Relaxed structures from a DFT study of the aqueous oxidation of the Si-As bond of SiH2(OH)-AsH2 (a cluster model of arsenic-doped silicon) by H2O2 with HF; 3 further explicit waters, its parts already together, multistep oxidation

They can include metastable forms and fragments. Learned potentials proposed many of the starting structures.

The reactants' complex (1 As, 1 F, 14 H, 6 O and 1 Si atoms, singlet), relaxed in B3LYP-D4 in a continuum of water:
23
pbc="F F F"
O -0.063 1.241 -0.804
Si -0.689 2.389 0.224
As -2.359 1.394 1.591
O -0.847 -1.995 -1.056
O -1.459 -0.883 -1.736
F 1.646 -1.137 2.108
O 1.632 -1.995 -2.002
O 2.249 0.04 -0.245
O -0.641 -1.661 1.61
H -0.979 -0.092 -1.366
H -1.224 3.487 -0.617
H 0.391 2.911 1.1
H -2.694 2.713 2.279
H -3.454 1.537 0.542
H 0.068 -2.048 -1.47
H 2.165 -0.351 0.654
H 0.652 -1.357 1.904
H 1.696 -1.69 -2.92
H 1.978 -1.25 -1.456
H 0.822 0.836 -0.581
H 3.059 0.573 -0.237
H -0.737 -1.755 0.622
H -1.213 -0.908 1.856

The products' complex (1 As, 1 F, 14 H, 6 O and 1 Si atoms, singlet), relaxed in B3LYP-D4 in a continuum of water:
23
pbc="F F F"
O -0.282 -0.136 1.641
Si -0.71 -1.59 1.012
As -1.011 -2.88 -1.852
O -0.587 -1.533 -0.634
O 2.282 0.864 1.624
F -1.237 2.436 -1.371
O 2.675 1.15 -1.051
O 0.212 0.664 -1.957
O -1.802 1.981 1.212
H 1.377 0.474 1.678
H -2.108 -1.931 1.37
H 0.242 -2.583 1.553
H -2.362 -3.232 -1.222
H -0.305 -4.003 -1.085
H -0.074 -0.151 -1.465
H 2.864 0.211 2.042
H 2.592 1.07 -0.065
H 2.961 2.062 -1.212
H -0.883 0.657 1.5
H -0.566 1.626 -1.639
H 1.14 0.864 -1.637
H -1.668 2.193 0.257
H -2.748 1.788 1.301

An intermediate (1 As, 1 F, 14 H, 6 O and 1 Si atoms, singlet), relaxed in B3LYP-D4 in a continuum of water:
23
pbc="F F F"
O 2.364 -1.304 -0.671
Si 0.605 0.278 -1.085
As 1.861 0.619 -3.079
O -1.499 1.128 -2.389
O -0.71 1.425 -1.209
F 1.535 -2.735 1.478
O -0.804 -2.257 1.672
O -1.155 0.139 2.741
O -2.445 1.681 0.905
H 3.214 -0.883 -0.467
H 1.085 0.806 0.208
H -0.123 -1.006 -1.039
H 3.123 1.006 -2.317
H 1.405 2.067 -3.226
H -1.276 1.876 -2.975
H -1.844 1.645 0.124
H 2.139 -1.835 0.125
H 0.521 -2.522 1.564
H -1.19 -2.224 0.781
H -0.955 -1.345 2.067
H -1.708 0.089 3.536
H -2.495 2.619 1.142
H -1.648 0.732 2.115

An intermediate (1 As, 1 F, 14 H, 6 O and 1 Si atoms, singlet), relaxed in B3LYP-D4 in a continuum of water:
23
pbc="F F F"
O -1.745 0.507 0.172
Si -1.425 1.349 -1.169
As 0.793 0.702 -1.934
O 2.014 1.014 -0.696
O -1.965 -2.243 -0.105
F -0.445 0.817 2.175
O 0.692 -2.866 0.128
O 1.636 -0.577 1.31
O 1.017 2.923 1.32
H -1.193 0.654 1.073
H -1.31 2.81 -0.996
H -2.303 0.946 -2.283
H 1.317 1.481 -3.098
H 0.918 -0.749 -2.289
H -2.527 -2.605 0.596
H 1.298 -1.428 0.935
H -1.962 -1.269 0.043
H -0.284 -2.713 0.063
H 0.788 -3.662 0.672
H 0.85 -0.131 1.716
H 1.894 0.359 0.082
H 1.47 2.482 0.577
H 0.471 2.2 1.709

An intermediate (1 As, 1 F, 14 H, 6 O and 1 Si atoms, singlet), relaxed in B3LYP-D4 in a continuum of water:
23
pbc="F F F"
O -0.161 -0.37 1.648
Si -0.141 -1.873 0.692
As -0.212 -3.596 -1.152
O 1.309 -1.389 -0.177
O 2.16 -0.289 0.471
F -0.778 1.634 -1.766
O -1.491 1.484 0.746
O 0.788 -0.037 -2.427
O -0.833 3.636 2.061
H 0.74 -0.009 1.761
H -1.61 -1.706 0.451
H 0.165 -2.838 1.777
H 1.221 -3.747 -1.656
H -0.615 -2.662 -2.291
H 0.373 -0.647 -3.059
H 2.947 -0.811 0.712
H -1.231 1.578 -0.212
H -1.233 2.338 1.227
H -0.901 0.655 1.164
H 1.005 -0.597 -1.63
H -0.094 0.887 -2.061
H 0.036 3.983 1.799
H -1.448 4.375 1.921
